Ge₂IrTe₂Se₂ (No. 12), 193Ir Mössbauer spectrum by r2SCAN+rVV10 → chemical isomer shift of Ir relative to iridium metal -0.29 mm/s
TbMg (Pm-3m) by r2SCAN → average QTAIM atomic volume of Tb 27.3 Å3, average QTAIM atomic volume of Mg 27.7 Å3
C₁₂H₁₆N₄O₆S (No. 4) by r2SCAN+rVV10 → Vzz(S) -22.6 ×10²¹ V/m², EFG asymmetry parameter η at the S site 0.82, unsigned quadrupole coupling constant (QCC) of S 37.9 MHz, highest NQR transition frequency for S 21.0 MHz
PdSe6Cl2 (P21/c) by r2SCAN+rVV10 → E_f -0.27 eV per atom
Y₃Zn₃Si (No. 44) by r2SCAN → nearest-neighbour Zn–Si distance 2.40 angstrom, closest Zn–Zn contact distance 2.49 angstrom, nearest-neighbour Y–Zn distance 3.00 angstrom, nearest-neighbour Y–Si distance 3.02 angstrom
La₃Co₂(CN)₂N (No. 139) by r2SCAN → average interband ε₂ between 800 and 2500 nm 8.2
RbBaCrF₆ (No. 74) by r2SCAN+U → Vzz(Rb) -5.52 ×10²¹ V/m², EFG asymmetry parameter η at the Rb site 0.64, unsigned quadrupole coupling constant (QCC) of Rb 17.8 MHz, highest NQR transition frequency for Rb 9.50 MHz, Vzz(Ba) 10.6 ×10²¹ V/m², EFG asymmetry parameter η at the Ba site 0.34
BaSrCoWO₆ (No. 160) by r2SCAN+U → electron band mass 1.90 m_0
ScPdPtSn (No. 216) by r2SCAN → ε″ (interband, 3 eV) 9.7, ε″ (interband, 5 eV) 14
Sr₂In₃Ge (No. 8) by r2SCAN → Vzz(Ge) 6.17 ×10²¹ V/m², EFG asymmetry parameter η at the Ge site 0.73, unsigned quadrupole coupling constant (QCC) of Ge 29.2 MHz, highest NQR transition frequency for Ge 4.66 MHz
ZrTa₂NbB₄ (No. 25) by r2SCAN (remark: metallic, and in good metals electrons carry most of the heat) → electronic thermal conductivity LσT at room temperature (Wiedemann–Franz) 45 W/(m K), B/G ratio 1.29, speed of sound (longitudinal) 7.09 km s⁻¹, transverse elastic wave velocity vt 4.37 km s⁻¹, average sound velocity 4.82 km s⁻¹, θ_Debye 631 K, lower limit of lattice thermal conductivity 1.7 W/(m K)
B1 cadmium monosulfide by HSE06 → computed bandgap 1.23 eV [measured: CdS (phase not stated): band gap = 2.4 eV (bulk crystal)]
CaRh2O6 (P-31m) by r2SCAN → hole effective mass mh* in the (001) plane 1.8 m_0, mh* (∥ c) 4.0 m_0
Ba₂SrV₂O₈ (No. 160) by r2SCAN shifted to the HSE06 gap → n(0) 1.96, clamped-ion dielectric permittivity ε(∞) 3.84, refractive index n (λ = 589 nm) 2.00, zero-frequency electronic birefringence Δn(0) 0.022, Δn at 589 nm 0.024, νd 33
MgPd₆Pt (No. 225) by r2SCAN → Pd-4d N(EF) per eV per Pd atom 1.41, Pt-5d N(EF) per eV per Pt atom 1.70
Fe2IrGa (P4/mmm) by r2SCAN → site-resolved magnetic moment (Fe) 2.98 μB, site-resolved magnetic moment (Ir) 0.41 μB, site-resolved magnetic moment (Ga) -0.09 μB
cubic Laves phase NpRu₂ by r2SCAN → lightness (L*) 85, redness (a*) 1, CIELAB b* (+ yellow, − blue) 3, C* (CIELAB color) 3
PrZnGa (No. 194) by r2SCAN → ε″ (interband, 3 eV) 13, ε″ (interband, 5 eV) 11
LaZn3P3 (Pnma) by r2SCAN → electron DOS mass mde 0.57 m_0, conduction band effective density of states Nc at room temperature 1.1e+19 cm⁻³, E_CB2 − E_CB1 0.00 eV, valence-band hole effective mass 0.64 m_0, m*_DOS,h 0.76 m_0, effective density of states at the valence band edge at room temperature 1.7e+19 cm⁻³
TaNbCSe₂ (No. 156) by r2SCAN+rVV10 → Ta-5d N(EF) per eV per Ta atom 0.25, Nb-4d N(EF) per eV per Nb atom 0.30, C-2p N(EF) per eV per C atom 0.055, Se-4p N(EF) per eV per Se atom 0.13
Cu₃Ag₃Zn₂ (No. 38) by r2SCAN → E_f 0.04 eV per atom
K₂Cu₂PaSe₄ (No. 12) by r2SCAN+rVV10 → energy above hull (E_hull) 7 meV/atom, E_coh per atom 4.28 eV per atom, calculated density 5.60 g/cm3, formation enthalpy with spin-orbit coupling -1.190 eV per atom
Ag₂Mo₃OSe₆ (No. 189) by r2SCAN → density of states at the Fermi energy 0.087 per eV per atom
YCuSnS₃ (No. 11) by r2SCAN → shear modulus 22.8 GPa, Young's modulus 58.2 GPa, Poisson's coefficient ν 0.28, calculated density 4.60 g/cm3, B 43.2 GPa, universal elastic anisotropy index 1.6